Task: estimate the r2SCAN+rVV10 result for a top Ni atom (originally bonded to 5 O) carrying 2 acac (the surface has 2 H on its O atoms) on clean NiO(100) surface (in-plane supercell area: 1.38 nm2) (remark: crowded by its periodic images).
Answer: net Bader charge on the Ni atom 1.29 e, total ligand charge by Bader partitioning -1.44 e, outward shift of the Ni atom 1.22 Å, shortest Ni–surface bond length 1.94 Å and number of bonds anchoring the nickel atom to the surface that remain 2

Q: What does r²SCAN give for Ni on Ga's site in zinc-blende GaP (F-43m) (remark: this charge state isn't settled)?
A: The Q$_{Bader}$(Ni), q = +1 is 0.27 e.

Task: estimate the r2SCAN+rVV10 result for a top Ni atom (originally bonded to 5 Cl) carrying 2 HCOO (the surface has 2 Cl fewer) on NiCl$_{2}$ surface with (10-14) orientation (in-plane supercell area: 1.44 nm2).
Answer: net Bader charge on the Ni atom 1.22 e, total ligand charge by Bader partitioning -1.34 e, outward shift of the Ni atom 0.29 Å, shortest Ni–surface bond length 2.28 Å and number of bonds anchoring the nickel atom to the surface that remain 3

Q: What does r²SCAN give for Ni on La's site in hexagonal La2O3 (P-3m1) (remark: this charge state isn't settled)?
A: The Q$_{Bader}$(Ni), q = +2 is 1.37 e.

Task: estimate the r2SCAN+rVV10 result for interstitial Ni in As2Se3 (C2/m).
Answer: Q$_{Bader}$(Ni), q = +2 0.67 e, Q$_{Bader}$(Ni), q = +1 0.36 e and Q$_{Bader}$(Ni), q = 0 0.21 e

Q: What does r²SCAN give for a Ni-on-Al substitution (NiAl) in zinc blende AlAs (#216)?
A: The Q$_{Bader}$(Ni), q = -1 is 0.41 e and the Q$_{Bader}$(Ni), q = -2 is 0.22 e.

Task: estimate the r²SCAN result for interstitial Ni in HfO2 (Pca21).
Answer: Q$_{Bader}$(Ni), q = +4 1.45 e, Q$_{Bader}$(Ni), q = +3 1.31 e, Q$_{Bader}$(Ni), q = +2 1.14 e, Q$_{Bader}$(Ni), q = +1 0.69 e, Q$_{Bader}$(Ni), q = 0 0.27 e and Q$_{Bader}$(Ni), q = -2 -0.37 e

Q: What does r²SCAN give for a Ni interstitial (Ni$_{i}$) in ordered Ga$_{0.125}$Al$_{0.875}$N (#8) (atomically ordered alloy)?
A: The Q$_{Bader}$(Ni), q = +2 is 0.74 e, the Q$_{Bader}$(Ni), q = +1 is 0.24 e, the Q$_{Bader}$(Ni), q = 0 is -0.19 e, the Q$_{Bader}$(Ni), q = -1 is -0.14 e and the Q$_{Bader}$(Ni), q = -2 is -0.19 e.

Task: estimate the r²SCAN result for a Ni-on-Si substitution (NiSi) in zinc blende Ge$_{0.5}$Si$_{0.5}$.
Answer: Q$_{Bader}$(Ni), q = -1 -0.17 e

Task: estimate the r2SCAN+rVV10 result for a top Ni atom (originally bonded to 5 F) carrying 1 acac (the surface has 1 F fewer) on NiF$_{2}$ surface with (110) orientation (in-plane supercell area: 1.20 nm2).
Answer: net Bader charge on the Ni atom 1.48 e, total ligand charge by Bader partitioning -0.63 e, outward shift of the Ni atom 0.10 Å, shortest Ni–surface bond length 2.02 Å and number of bonds anchoring the nickel atom to the surface that remain 5

Q: What does r²SCAN give for a Ni-on-C substitution (NiC) in 4H-SiC (at the 2a Wyckoff position with 4 Si nearest neighbours, average distance 1.89 Å) (remark: this charge state isn't settled)?
A: The Q$_{Bader}$(Ni), q = 0 is -1.88 e and the Q$_{Bader}$(Ni), q = -1 is -2.22 e.

Task: estimate the r²SCAN result for a Ni interstitial (Ni$_{i}$) in zinc blende BP.
Answer: Q$_{Bader}$(Ni), q = 0 0.20 e

Q: What does r2SCAN+rVV10 give for a Ni-on-Mo substitution (NiMo) in molybdenite (MoS$_{2}$) (#194)?
A: The Q$_{Bader}$(Ni), q = +1 is 0.58 e.

Task: estimate the r²SCAN result for a Ni interstitial (Ni$_{i}$) in ZrO$_{2}$ (#137) (remark: this charge state isn't settled).
Answer: Q$_{Bader}$(Ni), q = +4 1.45 e

Task: estimate the r²SCAN result for a Ni-on-In substitution (NiIn) in ordered In$_{0.125}$Al$_{0.875}$N (#8) (atomically ordered alloy).
Answer: Q$_{Bader}$(Ni), q = +2 1.20 e, Q$_{Bader}$(Ni), q = +1 1.19 e, Q$_{Bader}$(Ni), q = 0 1.18 e and Q$_{Bader}$(Ni), q = -1 1.01 e

Task: estimate the r²SCAN result for Ni on Ge's site in GeSi3 (P-4m2) (an ordered alloy) (remark: this charge state isn't settled; may be far off, from a poor partition).
Answer: Q$_{Bader}$(Ni), q = 0 -0.63 e